Task: estimate the DFT-r2SCAN result for vacancy-mediated Co diffusion in niobium disilicide [P6222] (on Si's site, paired with a vacancy of Si, rich limits set by the pure elements or spontaneous vacancies, ignoring other compounds) (remark: this method missed its lab check; diffusion in real samples may be far faster).
Answer: activation energy of diffusion with equilibrium vacancies (Nb-rich) 2.20 eV and activation energy of diffusion with equilibrium vacancies (Si-rich) 3.00 eV

Q: What does DFT-r2SCAN give for the C-Ga pair (C_O–Ga_Hf) in hafnium zirconate [Pc] (polar orthorhombic phase, Hf and Zr in alternate (001) planes, charge -3, on the O site with 2 Hf at 2.12 to 2.24 Å and 2 Zr at 2.15 to 2.26 Å) (remark: such values missed their lab check)?
A: The initial-state O 1s binding-energy shift from the perfect crystal (one atom 3.0 Å from the defect's centre, the higher in value of 2 sorts there) is -0.26 eV, the initial-state O 1s binding-energy shift from the perfect crystal (one atom 3.3 Å from the defect's centre) is -0.41 eV, the initial-state O 1s binding-energy shift from the perfect crystal (one atom 3.5 Å from the defect's centre) is -0.52 eV and the initial-state O 1s binding-energy shift from the perfect crystal (mean over 2 atoms 3.6 Å from the defect's centre) is -0.48 eV.

Q: What does DFT-r2SCAN give for vacancy-mediated Mg diffusion in RuTi [Pm-3m] (on Ti's site, paired with a vacancy of Ti) (remark: not checked against measurements; may not be converged with the cell's size)?
A: The solute-vacancy binding energy (positive if they attract) is -0.26 eV.

Task: estimate the optB88-vdW//rev-vdW-DF2 result for the reaction Zr(MeCp)2(CH3)* → Zr(MeCp)2* + CH3* on Al-terminated D023-ZrAl3(110) (remark: this method puts whole depositions too far uphill).
Answer: reaction energy (each species adsorbed separately) 0.02 eV

Q: What does harmonic transition-state theory on optB88-vdW//rev-vdW-DF2 give for the reaction Al(CH3CH(CH2)CH3)3* → Al(CH3CH(CH2)CH3)2* + CH3CH(CH2)CH3* on Al-terminated RuAl(100) precovered with 1.2 chd per nm² (1.61 nm² cell, chd: 1,3-cyclohexadiene) (remark: the same calculation in rev-vdW-DF2 missed its lab check on clean surfaces' barriers; the path may rise further; any barrier to entering the layer is left out; only an estimate, as no saddle converged; may be too fast, as any rise to the separated fragments isn't counted)?
A: The log10 of the reaction probability per collision from the gas (300 °C, if the layer doesn't block it) is 0.0.

Task: estimate the binary-encounter-Bethe (BEB) theory on Hartree-Fock orbitals with an ωB97M-V threshold result for gaseous AsCl2(OEt) (name: dichloro(ethoxy)arsine) (remark: this method missed its lab check).
Answer: peak total electron-impact ionization cross section 15.7 Å²

Task: estimate the DD-PBE0 on HSE06 geometries result for As on Ga's site next to Sn on Ga's site in zinc-blende GaAs [F-43m] (charge 0, spin 1/2, about Cs symmetry, nucleus: As with 4 Ga at 2.44 to 2.45 Å, 5.56 Å from the atom with the most spin).
Answer: quadrupole coupling eQVzz/h of ⁷⁵As -12.5 MHz and net spin on the atom (in its Voronoi cell) 0.014 electrons

Task: estimate the rev-vdW-DF2 result for the band of the skeletal bend at Ru bonded to C and 9 Ru (mixed with the skeletal bend at CH2 bonded to C and three Ru; antisymmetric Ru-C stretch of CH2 bonded to C and three Ru; one mode per cell) at the reacting site before the step ZnEt* → Zn* + Et* (earlier: ZnEt2 dissociates at its bond to Et) on bare Ru(0001) surface (1.0 nm² cell) (remark: such values missed their lab check in r2SCAN+rVV10).
Answer: harmonic wavenumber 311 cm-1

Task: estimate the DFT (LDA) result for polar orthorhombic (Pca21) HfO2 with Sc on 12.5% of the cation sites and compensating vacancies on 3.12% of the O sites (clamped to the polar phase's (111) plane at +2% biaxial strain, in its own lowest orientation, one quasi-random Hf28Sc4O62 cell) (remark: not checked against measurements).
Answer: shortest edge of the pseudocubic cell 5.018 Å, middle edge of the pseudocubic cell 5.046 Å and longest edge of the pseudocubic cell 5.191 Å

Q: What does HISS + one-dimensional multiphonon theory with HSE06 coupling give for the C-vacancy pair (C_Si–V_O) in alpha-quartz silicon(IV) oxide [P3221] (net spin 1 μB at charge +1 and 0 μB at charge 0, in a metastable form at charge 0) (remark: one charge is never the lowest (negative U); one vibration describes it poorly; from an extrapolated curve; other routes probably dominate; such values missed their lab check badly, and real capture can be far faster)?
A: The direct multiphonon capture cross-section at 300 K (hole capture at charge 0) is 2.8e-15 cm².

Q: What does r2SCAN molecular dynamics give for the recoil ejection of O from the surface of fluorinated anatase TiO2(101), with 5.2 terminal F and 5.2 bridging F per nm² (kick along the outward normal to the O atom, which has 3 O-Ti bonds to the surface and lies 1.99 Å below the highest atom, 1.16 nm² cell at 0 K) (remark: not checked against measurements)?
A: The outward kinetic energy left to the O once it has escaped (estimated after a recoil of 11.64 eV) is 0.15 eV and the outward kinetic energy left to the O once it has escaped (estimated after a recoil of 12.28 eV) is 1.09 eV.

Task: estimate the DD-RSH-CAM result for Al-site Si (Si_Al) in InAl3As4 [P-43m] (an ordered alloy) (remark: a less sure level; may be too deep; a charge may not be stable; this method missed its lab check).
Answer: transition level above valence band (+1/0) 2.06 eV, transition level below conduction band (+1/0) 0.20 eV, transition level above valence band (0/-1) 2.10 eV and transition level below conduction band (0/-1) 0.16 eV

Q: What does optB88-vdW//rev-vdW-DF2 give for the AlH3* + CuCl* → AlH3Cl* + Cu* reaction on η2-phase CuAl(001) (Al/Cu-terminated, b < c < a) (remark: this method puts whole depositions too far uphill)?
A: The reaction energy (each species adsorbed separately) is 0.02 eV.

Task: estimate the DFT-r2SCAN result for the recoil ejection of MoO from the surface of monolayer of MoS2, then modified (S replaced by O: 0.7 per nm²) (kick along the outward normal to the group MoO as a whole with ligands that it shared with its neighbours, which has 5 Mo-S and 2 O-Mo bonds to the surface and whose Mo lies 1.63 Å below the highest atom, 1.40 nm² cell at 0 K).
Answer: mean Bader charge of the S bonded to it (before the kick) -0.56 e

Q: What does PBEsol ΔSCF on r2SCAN+rVV10 geometries give for a Si atom (in C4H12NSi; bonded to N and 2 C, and to 2 Ta of the surface) of reacted SiMe2(NMe2)2 (split into C4H12NSi (on Ta) and C2H6N (on Ta)) on bare θ-TaN(0001), ending in Ta (coverage 1.12 per nm²) (remark: its lab check passed, but had no case like this; the surface is metastable, as it has a lower form; other products may be lower)?
A: The core-level Si 2p3/2 binding energy (from the Fermi level, calibrated to one measured line) is 100.29 eV.

Task: estimate the r2SCAN+rVV10 result for the reaction O-AlMe2* + H2O → O-AlMe(OH)* + CH4 (co-reactant's ligand exchange; following O-H* + AlMe3 → O-AlMe2* + CH4; the grafted Al is bonded to one O and one OH of the surface) on amorphous HfO2 with 6.7 OH/nm² (1.19 nm² cell) (remark: one patch of a glass that a learned potential made; other bonds change too).
Answer: zero-point correction to the reaction energy (from the separated reactants to the separated products) 0.03 eV

Task: estimate the DFT-r2SCAN result for Y migration by the vacancy mechanism in Ni3Si [Pm-3m] (on Ni's site, paired with a vacancy of Ni).
Answer: Bader charge of Y (in the lowest state) 1.56 e, magnetic moment of Y (in the lowest state) 0 μB, relaxation volume (in the lowest state) 12.9 Å³, shortest Y-Ni distance (in the lowest state) 2.45 Å and shortest Y-Si distance (in the lowest state) 2.62 Å

Task: estimate the optB88-vdW//rev-vdW-DF2 result for SiH2Cl2* → SiHCl2* + H* on a RuSi(110) slab (CsCl type, Ru/Si-terminated) with a preadsorbed Cl coverage of 7.2 nm⁻² (0.97 nm² cell) (remark: the same calculation in rev-vdW-DF2 missed its lab check on clean surfaces' barriers; the surface itself rearranges).
Answer: energy of the transition state relative to the gas-phase reactant -0.26 eV and energy of the transition state less that on the clean surface, both relative to the gas 0.97 eV

Task: estimate the LAK on r2SCAN geometries result for a Ga atom (neighbours O at 1.83, 1.90, 1.90, 1.98 and 2.02 Å; nearest metal Ga at 2.77 Å; 2.55 Å from the defect) at interstitial H (charge +1; as a hydroxyl; nearest metals Ga at 2.5 Å, Ga at 2.6 Å, Ga at 2.6 Å, Zn at 2.7 Å and In at 2.8 Å) in amorphous indium gallium zinc oxide with an atomic ratio of In:Ga:Zn = 2:3:1 (remark: such values missed their lab check; a learned potential made the glass).
Answer: quadrupole coupling C_Q of ⁷¹Ga -4.9 MHz and field-gradient asymmetry η 0.52

Task: estimate the DFT-HSE06 result for Zr-site Ir (Ir_Zr) in baddeleyite (zirconium oxide) (charge +2, spin 3/2, about C1 symmetry, nucleus: Zr with 7 O at 2.03 to 2.42 Å, 3.4 Å from the atom with the most spin) (remark: hardly checked against measurements for such a metal; the isotropic part is numerically unsure by about 3 MHz; the isotropic part lacks core polarization).
Answer: principal ⁹¹Zr hyperfine value (smallest in size) -3.47 MHz, principal ⁹¹Zr hyperfine value (middle in size) -3.93 MHz and principal ⁹¹Zr hyperfine value (largest in size) -5.99 MHz

Q: What does DFT-HSE06 give for the Al-vacancy pair (Al_Ga–V_Ga) in indium gallium zinc oxide [P2/m] (with its cations ordered, net spin 0 μB at charge -1 and 1 μB at charge -2, in a metastable form at charge -1) (remark: one charge is never the lowest (negative U); a lower electronic state was found; such values missed their lab check)?
A: The emission width at 0 K (electron capture at charge -1) is 0.38 eV.

Q: What does PBEsol ΔSCF on r2SCAN+rVV10 geometries give for an O atom (bonded to N, and to Al of the surface) of intact adsorbed N2O on bare AlN(10-10) (coverage 1.08 per nm²) (remark: its lab check passed, but had no case like this)?
A: The core-level O 1s binding energy (from the vacuum level of the adsorbate-free surface, calibrated to one measured line) is 536.62 eV.

Q: What does DFT-r2SCAN give for an added boron atom in amorphous TiN (mean over cells, without zero-point energy) (remark: not checked against measurements; the glass itself settled at a site, which makes this unsure; a most stable site has a host atom moved to another place, and a lower one may have been missed; a learned potential made the glass)?
A: The solution energy at the most stable site (per atom, from α-rhombohedral B) is -0.28 eV.

Task: estimate the DFT-PBEsol result for the polar Pca2₁ phase of HfO2 with 6.25 cat.% Tm and compensating vacancies on 1.56% of O sites (stress-free, one quasi-random Hf30Tm2O63 cell, uniform polarization reversal with the polar and spacer layers swapping roles) (remark: the same calculation in r2SCAN+rVV10 missed its lab check; another path to the same state is lower; real films switch at far lower fields).
Answer: intrinsic coercive field from the path's steepest slope (forward) 16.8 MV/cm and intrinsic coercive field from the path's steepest slope (backward) 14.5 MV/cm

Q: What does DFT-PBEsol give for the band of the Ge-H stretch of GeH bonded to three Ge (one mode per cell) at the reacting site before the step Ge-H* + Hf(NEtMe)4 → Ge-NEtMe* + HfH(NEtMe)3 on H–Ge(100)(2×1) with one Ge–H bond per dimer atom (1.3 nm² cell) (remark: not checked against measurements)?
A: The infrared intensity (per cell, field normal to the surface) is 22 km/mol.

Q: What does DFT-r2SCAN give for an O atom (bonded to 1 Ga and 2 Zn; 2.75 Å from the defect) at an O vacancy (charge +2; the missing O was bonded to 4 Zn; nearest metals Zn at 2.3 Å, Zn at 2.5 Å, Zn at 2.7 Å, Zn at 2.7 Å and Ga at 3.3 Å) in amorphous Ga-Zn mixed oxide with a molar Ga-to-Zn ratio of 1:1 (remark: not checked against measurements; a learned potential made the glass; without the cell's charged background, about 0.2 eV higher per unit of positive charge; with the core hole its sign may differ)?
A: The initial-state O 1s binding-energy shift (relative to its element's mean in the defect-free film) is 0.19 eV and the initial-state O 1s binding-energy shift (relative to the same atom without the defect) is 0.52 eV.

Task: estimate the DFT-r2SCAN result for vacancy-mediated Cd diffusion in titanium(IV) carbide [Fm-3m] (on Ti's site, paired with a vacancy of Ti) (remark: not checked against measurements; a lower path may be missing; activation energies built on it missed their lab check).
Answer: migration barrier (in all three dimensions) 4.76 eV and top of the highest hop in which the guest moves (above the lowest guest-vacancy pair) 4.53 eV

Q: What does PBEsol ΔSCF on r2SCAN geometries give for Ga on Al's site next to interstitial Cu in α-Al2O3 [R-3c] (charge +1, atom: O with 3 Al at 1.85 to 1.98 Å and 1 Ga at 1.87 Å, 1.9 Å from the defect) (remark: such values missed their lab check)?
A: The core-level O 1s binding-energy shift (relative to the perfect crystal) is 0.49 eV.

Q: What does LAK on r2SCAN geometries give for an In atom (bonded to 5 O; 3.76 Å from the defect) at an O vacancy (charge +2; the missing O was bonded to 1 In, 1 Ga and 1 Zn; nearest metals In at 2.2 Å, Ga at 2.3 Å, Zn at 2.4 Å, Zn at 3.2 Å and Zn at 3.3 Å) in amorphous indium gallium zinc oxide with an atomic ratio of In:Ga:Zn = 1:1:2 (remark: such values missed their lab check, which had only other elements; a learned potential made the glass)?
A: The quadrupole coupling C_Q of ¹¹⁵In is 188 MHz.

Q: What does DFT-HSE06 give for Mg-site Y (Y_Mg) in MgZn3Se4 [P-43m] (an ordered alloy) (remark: this method missed its lab check)?
A: The highest stable charge is 1 e and the lowest stable charge is 0.00 e.

Task: estimate the r2SCAN on r2SCAN+rVV10 geometries result for a Pca2_1 ZrO2 (100) slab in vacuum (6 cation layers) (polar axis c, 1×2 cell, bare, doped with 1 Ce for Zr per 51 Å² cell, dopants in the outermost cation layer) (remark: the same calculation in r2SCAN+rVV10 missed its lab check; the doped film is only metastable with the dopants in the middle).
Answer: segregation energy from the film's middle (negative if favorable) -0.714 eV per Ce

Task: estimate the r2SCAN+rVV10 result for the band of the symmetric N-H stretch of hydrogen-bonded NH2 bonded to Si (one mode per cell) at the reacting site after the step Ru(dmbd)(CO)3 → Ru(dmbd)(CO)2* + CO (dmbd = 2,3-dimethylbutadiene) on β-Si3N4(0001) with 6.0 NH2/nm² and 6.0 NH/nm² (1.5 nm² cell) (remark: not checked against measurements; the product may have lower forms).
Answer: infrared intensity (per cell, field normal to the surface) 19 km/mol